formula & space group & case & method & remark & result \\
\hline
F5 Mo1 Na2 & P4/mmm & - & PET-OMat-S (machine-learned potential) & not the ground state; without LO-TO splitting & highest Γ-point phonon frequency 653 cm⁻¹ \\
Ga3 Li3 S1 Se5 & Cm & - & r²SCAN+D3(BJ) & - & formation energy -0.78 eV atom⁻¹ \\
As2 Li2 Pb1 Sr1 & P-3m1 & - & SevenNet-l3i5 (machine-learned potential) & - & formation energy -0.72 eV atom⁻¹ \\
Be1 H1 Sb1 Sr1 & P3m1 & - & r²SCAN0 & - & theoretical smallest direct gap 3.596 eV \\
B1 Li1 O4 Sn1 & I-4 & - & r²SCAN & - & theoretical smallest direct gap 3.777 eV \\
Ga1 Gd1 O3 & R-3c & - & r²SCAN & without LO-TO splitting & highest Γ-point phonon frequency 727 cm⁻¹ \\
Al1 B1 N2 & R3m & under 6 GPa & M06-SX & - & theoretical electronic band gap 4.48 eV \\
Ga1 In5 Sb6 & P31m & - & GGA-PBEsol & - & G_Hill 21.41 GPa; Hill Young's modulus EH 55.24 GPa; c11 74.77 GPa; c12 31.70 GPa; c13 23.56 GPa; c33 87.97 GPa \\
Co2 Cu1 Mn1 N1 & P4/mmm & - & PET-OMat-S (machine-learned potential) & - & formation energy -0.09 eV atom⁻¹ \\
Bi2 O1 S2 & P4/nmm & biaxially strained by +1.5% in the (110) plane & HSE06+D3 & - & average volume per atom 22.1 Å^3/atom \\
Si1 Sn1 & P3m1 & - & GFN1-xTB (tight binding) & - & average volume per atom 27.5 Å^3/atom \\
Al3 As1 N1 P1 & Imm2 & biaxially strained by -2% in the (001) plane & vdW-DF3-opt2 & - & E(ε) − E(0) 6.653 meV atom⁻¹; average in-plane stress (tensile positive) -3.098 GPa \\
Al3 As1 Ga1 P3 & Amm2 & - & AM05 & - & theoretical electronic band gap 1.21 eV \\
C5 Si4 Sn1 & R3m & - & r²SCAN & - & cell parameter a 3.179 Å; c 39.16 Å; density 4.232 g/cm^3; average distance from each atom to its closest neighbor 1.897 Å \\
TiCu2Al3 & Pm & - & r²SCAN & - & λ 0.285; average distance an electron travels between collisions at room temperature 10.91 nm \\
KLaTi2O6 & C2/m & +2% uniaxial strain along [010], other dimensions held & r²SCAN & without LO-TO splitting & highest Γ-point phonon frequency 830 cm⁻¹ \\